Computed values

| Compound | Symmetry | Case | Functional | Result | measured |
|---|---|---|---|---|---|
| ordered Ge0.25Si0.75 | Pmmn, orthorhombic | - | r²SCAN | lattice constant a 3.884 Å; lattice constant b 7.770 Å; lattice constant c 5.484 Å; density 3.148 g/cm³; mean distance to the nearest neighbour 2.361 Å; shortest distance from Ge to its first shell of neighbours 2.394 Å | - |
| PdNO2Cl6 | Cmmm, orthorhombic | under 1.5 GPa pressure | r2SCAN+D3(BJ) | lattice constant a 7.488 Å; lattice constant b 8.457 Å; lattice constant c 6.396 Å; density 2.994 g/cm³; mean distance to the nearest neighbour 1.947 Å; mean distance from the Cl site to its first shell of neighbours 2.302 Å | - |
| FrAu2CuSe2 | C2/m | - | r²SCAN | lattice constant a 9.204 Å; lattice constant b 6.546 Å; lattice constant c 6.483 Å; density 7.170 g/cm³; mean distance to the nearest neighbour 2.585 Å; β of the conventional cell 96.08 ° | - |
| AlBAs2 | P-4m2 | - | r²SCAN | lattice constant a 3.660 Å; lattice constant c 5.417 Å; density 4.295 g/cm³; mean distance to the nearest neighbour 2.223 Å; shortest distance from B to its first shell of neighbours 2.163 Å; longest distance from B to its first shell of neighbours 2.163 Å | - |
| ordered In0.5Al0.5P0.5As0.5 | Pmm2, orthorhombic | under uniaxial strain of +1.5% in the [001] direction | HSE06 | lattice constant a 4.061 Å; lattice constant b 4.073 Å; lattice constant c 11.76 Å; density 4.229 g/cm³; mean distance to the nearest neighbour 2.486 Å; shortest distance from As to its first shell of neighbours 2.467 Å | - |
| WAlS4 (tungsten aluminum sulfide) | Cmmm, orthorhombic | - | r²SCAN | lattice constant a 7.915 Å; lattice constant b 8.426 Å; lattice constant c 3.427 Å; density 4.927 g/cm³; mean distance to the nearest neighbour 2.352 Å; mean distance from S to its 3 nearest neighbours 2.393 Å | - |
| LaNiRuGe2 (lanthanum nickel ruthenium germanide) | I-4m2, tetragonal | - | r²SCAN | lattice constant a 4.101 Å; lattice constant c 10.76 Å; density 8.149 g/cm³; mean distance to the nearest neighbour 2.577 Å | - |
| ordered Hg0.25Zn0.75Se0.25Te0.75 | Pmm2, orthorhombic | - | HSE06 | lattice constant a 4.337 Å; lattice constant b 8.716 Å; lattice constant c 6.110 Å; density 6.173 g/cm³; mean distance to the nearest neighbour 2.607 Å; mean distance from Te to its 4 nearest neighbours 2.707 Å | - |
| Ba2AgAuO4 (barium silver gold oxide) | C2/m, monoclinic | - | HSE06 | lattice constant a 7.317 Å; lattice constant b 10.18 Å; lattice constant c 3.847 Å; density 7.455 g/cm³; mean distance to the nearest neighbour 2.181 Å; β of the conventional cell 90.18 ° | - |
| PbO (lead oxide) | Imm2, orthorhombic | under biaxial strain of +1.6% in the (001) plane | r²SCAN | lattice constant a 3.629 Å; lattice constant b 14.09 Å; lattice constant c 4.728 Å; density 9.199 g/cm³; mean distance to the nearest neighbour 2.280 Å; shortest distance from Pb to its first shell of neighbours 2.258 Å | unstrained PbO (phase not stated): density 9.53 g/cm³ |
| Ga3P2As | P3m1 | +3% biaxial strain in the (0001) plane | r²SCAN | lattice constant a 4.021 Å; lattice constant c 9.450 Å; density 4.342 g/cm³; mean distance to the nearest neighbour 2.390 Å; shortest distance from As to its first shell of neighbours 2.452 Å; longest distance from As to its first shell of neighbours 2.460 Å | - |
| Co2HfSi2 | Fmmm | - | r²SCAN | lattice constant a 5.232 Å; lattice constant b 5.233 Å; lattice constant c 9.547 Å; density 8.959 g/cm³; mean distance to the nearest neighbour 2.347 Å; mean distance from Hf to its 16 nearest neighbours 2.941 Å | - |